Simulation summary

| formula | space group | case | method | remark | result |
|---|---|---|---|---|---|
| CaNiF6 | R-3 | +3% uniaxial strain along [1-100] | DFT-r2SCAN | - | theoretical band-gap energy 2.3 eV |
| CaAgMgSi2 | I-4m2 | cell parameters taken from CaAgZnSi2 | MACE-MPA-0 (machine-learned potential) | without LO-TO splitting | highest optical phonon frequency at Γ 498 cm^-1 |
| ordered Sc0.25Ga0.25Al0.5N | P3m1 | ε_[0001] = +1%, uniaxial | PET-OMat-S (machine-learned potential) | - | total energy per atom referenced to zero strain 0.866 meV/atom; longitudinal stress in uniaxial tension (+) or compression (−) 2.427 GPa |
| MoN2F4 | P-1 | ε_[100] = -1.6%, uniaxial | rMS-RPBEl | - | largest single-site spin moment (m_max) 1.740 Bohr magnetons |
| CaRu2Ga3 | P6/mmm | - | DFT-PBEsol | - | electrical resistivity at 300 K 46 micro-ohm cm |
| ZrIrCoAl | F-43m | (001) biaxial strain, ε = +2.4% | DFT-r2SCAN | - | ρ 9.912 g/cm3; mean nearest-neighbor separation 2.720 Å; min. Ir–1NN distance 2.720 Å; longest Ir bond length in the first coordination shell 2.720 Å; strain perpendicular to the (001) plane -2.310 % |
| PbSeS | Ima2 | - | DFT (LDA) | - | mean atomic volume 24 Å^3/atom |
| ordered Ba0.5Sr0.5ClBr | P4mm | - | DFT-PBEsol | - | static dielectric constant ε_0 8 |
| MoNi2Cu | P4/mmm | cell parameters taken from MoPt2Cu | MS-B86bl | doubtful | average v_F 3.295 10⁵ m/s |
| Pd7In | I4/mmm | +3% strain along [100], no Poisson relaxation | DFT-PBEsol | without LO-TO splitting | highest optical phonon frequency at Γ 204 cm^-1 |
| SrCa2P2 | P-3m1 | - | DFT-PBEsol | - | static dielectric constant ε_0 15 |
| ordered Ta0.5Nb0.5Bi | Pmm2 | (010) biaxial strain, ε = +1% | DFT (LDA) | - | theoretical band-gap energy 0.0 eV |
| ZrTiVN3 | Imm2 | - | DFT-r2SCAN | - | DOS within ~0.2 eV of E_F 0.543 states/eV per atom; ħω_p (directional average) 5.280 eV; orientationally averaged ρλ figure of merit 8.145 10⁻¹⁶ Ω m² |
| TiSSe | Pmn21 | cell parameters taken from SnSSe | HSE06+D3(BJ) | - | theoretical direct band gap 1.182 eV |
| LaFClI | R3m | (0001) biaxial strain, ε = +1.5% | HSE06+D3 | - | theoretical direct band gap 4.362 eV; total energy per atom referenced to zero strain 4.463 meV/atom; mean in-plane normal stress in the tension-positive convention 1.709 GPa |
| zinc-blende SiGe | F-43m | +1.5% biaxial strain in the (111) plane, other dimensions held | DFT-r2SCAN | - | total energy per atom referenced to zero strain 6.107 meV/atom; mean in-plane normal stress in the tension-positive convention 3.087 GPa |
| rhombohedral perovskite KNbO3 | - | ε_[1-100] = +0.5%, uniaxial | DFT-HSE06 | doubtful: the cells may differ in a second way, such as a distortion that only some of them made, so their differences needn't come from the stated change | theoretical band-gap energy 3.7 eV |
| ordered BaS0.5Se0.5 | R3m | cell parameters taken from Sr2SSe | DFT-HSE06 | - | theoretical band-gap energy 2.7 eV |
| Au2AgSb2Sn | P-4m2 | - | LAK | doubtful: it includes the strain energy of another functional's geometry | E_f 0.1 eV per atom |
| Sr2LaNbO6 | C2/m | - | DFT-r2SCAN | - | ρ 5.502 g/cm3; mean nearest-neighbor separation 2.142 Å; a-axis lattice constant 10.20 Å; b lattice parameter 5.969 Å; c lattice constant 6.018 Å; angle between the a and c axes of the conventional cell 124.0 degrees |
| MgHfIrAl | F-43m | - | PET-OMAD-S (machine-learned potential) | - | B_0 146 GPa |
| Pt5AlP | P4/mmm | - | DFT-r2SCAN | - | E_f -0.7 eV per atom |
| Lu2Ti2O7 | C2/m | ε_[001] = +3%, uniaxial | PET-OMat-S (machine-learned potential) | - | frequency of the lowest Γ-point optical mode (negative values denote imaginary frequencies) 99.37 cm^-1 |
| ordered Ba0.5Sr0.5CuSi | P-3m1 | - | DFT-r2SCAN | - | electrical resistivity at 300 K 29 micro-ohm cm |
| AgCuPS4 | I-4 | - | DFT-PBEsol | - | B_0 43 GPa |
| K3RbCl4 | Cmmm | - | DFT-r2SCAN | - | static dielectric constant ε_0 5 |
| Zr3C | Immm | - | DFT-PBEsol | without LO-TO splitting | highest optical phonon frequency at Γ 584 cm^-1 |
| MgCd5S6 | Cm | (010) biaxial strain, ε = -1.2% | DFT-r2SCAN | - | static dielectric constant ε_0 8 |
| ordered SrMgSe0.5S1.5 | Pmm2 | - | DFT-r2SCAN | - | E_f -2.0 eV per atom |
| Ti5TaSb2 | P-4m2 | - | DFT-PBEsol | - | mean atomic volume 17 Å^3/atom |
| Ba2Sr2Bi2O | I4/mmm | - | DFT-HSE06 | - | Γ-point frequency of the computational cell's topmost phonon branch 217.9 cm^-1 |
| Sr6Bi3IBr2 | C2/m | (001) biaxial strain, ε = +3% | vdW-DF-cx | - | theoretical direct band gap 0.824 eV |